SnICl (#59) was studied in rev-vdW-DF2, where its volumetric mass density equals 4.26 g/cm³ and its decomposition energy (negative if stable) equals 69 meV per atom.
The (0001) surface of Zr7Ge2C6 (P63/mmc) was studied in DFT (r2SCAN), where its vacuum work function equals 5.08 eV.
Within DFT (r2SCAN), Cu2SrGeS4 (#152) is found to have a volumetric mass density of 4.17 g/cm³, a decomposition energy (negative if stable) of -9 meV per atom and an E_coh of 4.10 eV per atom. Experimentally, Cu2SrGeS4 (trigonal) has a density of 4 g/cm³ (directly measured density).
Within r²SCAN+rVV10, Sr3AsCl3 (Pm-3m) is found to have a net magnetic moment μ of 0.00 μB per atom.
Within DFT (r2SCAN), MgMn3Au2Te12 (Pm) is found to have a bulk modulus B of 32 GPa.
Within DFT (r2SCAN), Ta3LiN4 (#221) is found to have a modulus of rigidity of 193 GPa and a tensile modulus of 484 GPa.
The (001) surface of Ca7Zn16GeSb16 (C2/m) was studied in DFT (r2SCAN), where its surface energy equals 0.33 J/m².
Zr32N43 (#2) was studied in DFT (r2SCAN), where its E_f equals -1.75 eV per atom.